Calculated properties

At the r2SCAN level, monoclinic Hf$_{3}$CuZn$_{8}$ in Cm, no. 8 shows an a of 8.834 Å, a lattice constant b of 5.100 Å and a length of lattice vector c of 8.748 Å.

At the rigid-ion Morse (force field) level, the (110) surface of Sr2Zr3O8 in C2/m (5.6 Å film) shows a surface formation energy of 1.4 J m⁻².

According to HSE06, orthorhombic Zn$_{2}$PbTe$_{4}$ in Fmm2, no. 42 has a computed energy band gap of 0.0 eV.

According to PBEsol, a tetragonal NiZrP$_{2}$(100) slab in P4/nmm, no. 129 (5.4 Å thick film) has a surface formation energy of 1.8 J m⁻².

According to PET-OMat-S (machine-learned potential), trigonal TiCo$_{2}$P$_{2}$ in P$\bar{3}$m1, no. 164 has a Hill-averaged shear modulus G$_{H}$ of 78.94 GPa, a Hill Young's modulus E$_{H}$ of 205.2 GPa, a c$_{11}$ of 274.5 GPa, a c$_{12}$ of 142.4 GPa, a c$_{13}$ of 104.1 GPa and a c$_{33}$ of 288.5 GPa.

At the r2SCAN level, an orthorhombic ordered NbNiGe$_{0.5}$Si$_{0.5}$(010) slab in Pmc2$_{1}$, no. 26 (14.2 Å thick film) shows a surface formation energy of 2.4 J m⁻².

At the optB88-vdW level, hexagonal Ta$_{2}$NbMoSe$_{8}$ in P$\bar{6}$m2, no. 187 shows a density of states within about 0.4 eV of the Fermi energy of 0.545 states/eV per atom.

According to r2SCAN, a neutral palladium monovacancy in cubic YbPd in Pm$\bar{3}$m, no. 221 (32-atom host supercell) (remark: doubtful: the average over energy may be far from the value at the Fermi level itself, and can even change the other way) has a density of states within about 0.4 eV of the Fermi energy of 8.727 states/eV per atom.

At the r2SCAN+rVV10+SOC level, an orthorhombic MgCdHgS$_{3}$(010) slab in Imm2, no. 44 (4.1 Å thick film) shows a valence band maximum below the vacuum level of 6.1 eV.

At the PBEsol level, gadolinium incorporated on the cadmium sublattice in wurtz-stannite Cu$_{2}$CdSiS$_{4}$ (1/4 substitution) (remark: doubtful) shows a total spin magnetic moment of the cell of 7.137 Bohr magnetons and a maximum spin magnetic moment on a single atom of 6.729 Bohr magnetons.

At the HSE06+D3(BJ) level, phosphorus incorporated on the selenium sublattice (site 2 of 6) in trigonal ordered Hf$_{0.25}$Zr$_{0.75}$Se$_{1.5}$Te$_{0.5}$ in P3m1, no. 156 (1/18 substitution) (remark: doubtful: it includes the strain energy of another functional's geometry) shows a substitution energy of 1.7 eV.

At the r2SCAN level, a monoclinic ordered InGa$_{0.5}$Al$_{0.5}$Se$_{3}$(001) slab in C2/c, no. 15 (7.9 Å thick film) shows an EA of 4.2 eV.

According to r2SCAN, tungsten incorporated on the molybdenum sublattice (4-fold site) in rhombohedral MoRuCoSi$_{3}$ in R3m, no. 160 (1/6 substitution) has a density of states within about 0.4 eV of the Fermi energy of 0.330 states/eV per atom.

According to PET-OMat-S (machine-learned potential), monoclinic Ag$_{3}$In$_{2}$GaSe$_{6}$ in C2, no. 5 has a Hill-averaged shear modulus G$_{H}$ of 15.11 GPa, a Hill Young's modulus E$_{H}$ of 40.84 GPa and a Poisson's ratio (Hill) of 0.351.

According to HSE06, an orthorhombic TaNb$_{11}$(001) slab in Immm, no. 71 (4.9 Å thick film) has an electron work function of 3.5 eV.

At the WC level, aluminum incorporated on the cadmium sublattice (3-fold site) in triclinic Cd$_{3}$Tl$_{2}$Sb$_{3}$ in P$\bar{1}$, no. 2 (1/12 substitution) shows a computed E$_{LUMO}$ − E$_{HOMO}$ of 0.000 eV.